CaPdZn (Pnma), (100) surface
functional: r2SCAN meta-GGA
specific surface energy: 1.04 J m⁻²

monoclinic Ta₅Co (C2/m, #12), (112̄) facet
functional: r2SCAN meta-GGA
specific surface energy: 2.66 J m⁻²

monoclinic NaGeTaO₅ (C2/c, #15), (221̄) facet
functional: r2SCAN meta-GGA
specific surface energy: 1.21 J m⁻²

monoclinic AgGa₁₅Ge₄Sb₈Te₄ (Cm, #8), (511̄) facet
functional: r2SCAN+rVV10
specific surface energy: 0.69 J m⁻²

cubic NaLi₂Sb (Fm3̄m, #225), (110) facet
functional: r2SCAN+rVV10
specific surface energy: 0.63 J m⁻²

Cu2SiTe3 (Cc), (13-3) surface
functional: r2SCAN meta-GGA
remark: may be polar
specific surface energy: 0.36 J m⁻²

AgCd2InS4 (Cm), (001) surface
functional: r2SCAN+rVV10
specific surface energy: 0.53 J m⁻²

hexagonal Ba₃GaN₃ (P6₃/m, #176), (101̄1) facet
functional: r2SCAN meta-GGA
specific surface energy: 0.49 J m⁻²

tetragonal Ba₂CuIrO₆ (I4/m, #87), (101) facet
functional: r2SCAN meta-GGA
specific surface energy: 0.74 J m⁻²

Cu3TaTe4 (P-43m), (110) surface
functional: r2SCAN+rVV10
specific surface energy: 0.71 J m⁻²

monoclinic LiLaO₂ (P2₁/c, #14), (111̄) facet
functional: r2SCAN meta-GGA
specific surface energy: 0.79 J m⁻²

hexagonal La₅CuPb₃ (P6₃/mcm, #193), (0001) facet
functional: r2SCAN meta-GGA
specific surface energy: 0.77 J m⁻²

orthorhombic LaInS₃ (Pnma, #62), (001) facet
functional: r2SCAN meta-GGA
specific surface energy: 0.45 J m⁻²

tetragonal TaPd₆Cd (P4/mmm, #123), (112) facet
functional: r2SCAN meta-GGA
specific surface energy: 1.67 J m⁻²

orthorhombic Ag₂SiTe₂Se (Cmc2₁, #36), (010) facet
functional: r2SCAN+rVV10
specific surface energy: 0.31 J m⁻²

scheelite-type SrMoO4 (I41/a), (101) surface
functional: r2SCAN+rVV10
specific surface energy: 0.81 J m⁻²

tetragonal ScGa₃(NO₂)₄(NO₃)₁₆ (I4̄, #82), (101) facet
functional: r2SCAN+rVV10
remark: may be polar
specific surface energy: 0.26 J m⁻²

perovskite PrScO₃, (001) facet
functional: r2SCAN meta-GGA
specific surface energy: 1.46 J m⁻²

monoclinic HfTeSe₄ (P2/m, #10), (100) facet
functional: r2SCAN+rVV10
specific surface energy: 0.15 J m⁻²

hexagonal Zn₂GaO₂N (P6₃mc, #186), (112̄0) facet
functional: r2SCAN meta-GGA
specific surface energy: 1.45 J m⁻²

monoclinic TiSeI (P2₁/m, #11), (102) facet
functional: r2SCAN+rVV10
specific surface energy: 0.26 J m⁻²

orthorhombic TaNbO₄ (Cmmm, #65), (110) facet
functional: r2SCAN meta-GGA
specific surface energy: 1.39 J m⁻²

Fe3Ni4Ga (I4/mmm), (116) surface
functional: r2SCAN meta-GGA
specific surface energy: 2.15 J m⁻²

monoclinic Cu₂MgIn₂S₅ (Cm, #8), (100) facet
functional: r2SCAN meta-GGA
remark: may be polar
specific surface energy: 0.67 J m⁻²